Calculated properties

Within rev-vdW-DF2, the reaction Me-amd* + HCOOH* → HMe-amd* + HCOO* on Ru(0001) (HMe-amd: N,N'-dimethylacetamidine, Me-amd: N,N'-dimethylacetamidinate) (remark: this method missed its lab check) is found to have an activation barrier from the separately adsorbed reactants of 0.20 eV.